DFT results

When an O atom (neighbours Zn at 1.92 Å (which has 4 O), Zn at 1.96 Å (4 O), Zn at 2.01 Å (4 O), Ga at 2.08 Å (5 O)) in low-density amorphous InGaZnO₄ (5.53 g/cm³) (melt-quench model no. 6, without defects, 1 eV smearing, energy calibration from the experimental ZnO peak position) is calculated with LAK with a full core hole on r²SCAN geometries (remark: not checked against measurements; a learned potential made the glass), the peak cross-section of the O K-edge absorption (1st of 4 peaks) is 1.11 Mb, the peak cross-section of the O K-edge absorption (2nd of 4 peaks) is 0.68 Mb, the peak cross-section of the O K-edge absorption (3rd of 4 peaks) is 0.73 Mb and the peak cross-section of the O K-edge absorption (4th of 4 peaks) is 0.50 Mb.
We ran LAK with a full core hole on r²SCAN geometries on an O atom (neighbours In at 2.15 Å (which has 5 O), In at 2.16 Å (6 O), In at 2.18 Å (6 O), In at 2.42 Å (5 O); 2.75 Å from the defect) at an O vacancy (charge 0; the missing O was bonded to 4 In; nearest metals In at 1.8 Å, In at 1.9 Å, In at 2.2 Å, In at 2.9 Å and In at 3.5 Å) in amorphous In₂O₃ (a-In₂O₃) (broadening = 1 eV, energy calibrated to expt. ZnO peak) (remark: not checked against measurements; a learned potential made the glass; it may ionize in a larger cell) and found that its peak cross-section of the O K-edge absorption (1st of 4 peaks) is 0.96 Mb, its peak cross-section of the O K-edge absorption (2nd of 4 peaks) is 0.55 Mb, its peak cross-section of the O K-edge absorption (3rd of 4 peaks) is 0.82 Mb and its peak cross-section of the O K-edge absorption (4th of 4 peaks) is 0.34 Mb.
We ran r²SCAN with a full core hole on an O atom (of a hydroxyl; neighbours Ga at 1.87 Å (which has 5 O), Ga at 1.94 Å (5 O); H at 0.994 Å; 0.99 Å from the defect) at interstitial H (charge +1; as a hydroxyl; nearest metals Ga at 2.4 Å, Ga at 2.4 Å, Ga at 2.6 Å, Zn at 2.7 Å and Zn at 3.1 Å) in amorphous oxide of Ga and Zn in the atomic ratio 5:1 (broadening = 1 eV, energy calibrated to expt. ZnO peak) (remark: not checked against measurements; a learned potential made the glass) and found that its peak cross-section of the O K-edge absorption (1st of 2 peaks) is 0.98 Mb and its peak cross-section of the O K-edge absorption (2nd of 2 peaks) is 1.39 Mb.
We ran LAK with a full core hole on r²SCAN geometries on an O atom (neighbours Ga at 1.84 Å (which has 4 O), Ga at 1.92 Å (4 O), Zn at 1.97 Å (4 O), Zn at 2.42 Å (5 O)) in amorphous Ga-Zn oxide (Ga:Zn = 1:2) (defect-free, quenched sample 1, 1 eV broadening, energy scale calibrated to ZnO's measured peak) (remark: not checked against measurements; a learned potential made the glass) and found that its peak cross-section of the O K-edge absorption (1st of 3 peaks) is 1.37 Mb, its peak cross-section of the O K-edge absorption (2nd of 3 peaks) is 0.54 Mb and its peak cross-section of the O K-edge absorption (3rd of 3 peaks) is 0.37 Mb.
We ran r²SCAN with half a core hole on an O atom (neighbours Ga at 1.89 Å (which has 4 O), In at 2.17 Å (6 O), In at 2.20 Å (6 O), In at 2.29 Å (5 O)) in amorphous In-Ga-Zn oxide (In:Ga:Zn = 3:1:1) (defect-free, quenched sample 6, 1 eV broadening, energy scale calibrated to ZnO's measured peak) (remark: not checked against measurements; a learned potential made the glass) and found that its peak cross-section of the O K-edge absorption (1st of 3 peaks) is 0.88 Mb, its peak cross-section of the O K-edge absorption (2nd of 3 peaks) is 1.14 Mb and its peak cross-section of the O K-edge absorption (3rd of 3 peaks) is 0.57 Mb.
When an O atom (neighbours Zn at 1.88 Å (which has 3 O), Ga at 1.94 Å (4 O), Zn at 2.13 Å (5 O), Zn at 2.15 Å (4 O); 2.12 Å from the defect) at an O vacancy (charge +2; the missing O was bonded to 4 Zn; nearest metals Zn at 1.9 Å, Zn at 2.0 Å, Zn at 2.3 Å, Zn at 2.4 Å and Ga at 2.9 Å) in amorphous oxide of Ga and Zn in the atomic ratio 1:5 (broadening = 1 eV, energy calibrated to expt. ZnO peak) is calculated with r²SCAN with half a core hole (remark: not checked against measurements; a learned potential made the glass), the peak cross-section of the O K-edge absorption (1st of 2 peaks) is 1.25 Mb and the peak cross-section of the O K-edge absorption (2nd of 2 peaks) is 0.67 Mb.
We ran LAK with a full core hole on r²SCAN geometries on an O atom (neighbours Ga at 1.80 Å (which has 4 O), Zn at 1.94 Å (4 O), In at 2.09 Å (5 O)) in amorphous In-Ga-Zn oxide (In:Ga:Zn = 1:4:1) (defect-free, quenched sample 5, 1 eV broadening, energy scale calibrated to ZnO's measured peak) (remark: not checked against measurements; a learned potential made the glass) and found that its peak cross-section of the O K-edge absorption (1st of 2 peaks) is 1.00 Mb and its peak cross-section of the O K-edge absorption (2nd of 2 peaks) is 0.69 Mb.